Calculated properties

r²SCAN run on BaS (P6_3/mmc) finished: density = 4.26 g/cm³, energy above competing phases = 24 meV/atom, cohesive energy = 4.90 eV/atom; vs measured: BaS (halite type, Fm-3m): density 4.38 g/cm³; BaS (rock salt, Fm-3m): cohesive energy 214.6 kcal/mol
r²SCAN run on SnHgNa2 (P6_3/mmc) finished: bulk modulus = 27 GPa
r²SCAN run on CuPdFe2 (I4/mmm) finished: energy of formation = 0.01 eV/atom
r²SCAN run on VCdLiO4 (Cmcm) finished: density = 4.53 g/cm³, energy above competing phases = -10 meV/atom, cohesive energy = 4.91 eV/atom
r²SCAN+rVV10 run on PaAcBa2O6 (R-3) finished: net moment = 0.00 μB/atom
r²SCAN+D4 run on LuLaCCl2 (P3m1) finished: energy of formation = -1.71 eV/atom
r²SCAN+rVV10 run on In6CdRb (P4/mmm) finished: net moment = 0.00 μB/atom
HSE06 run on HBO2 (R3) finished: calculated band gap = 8.48 eV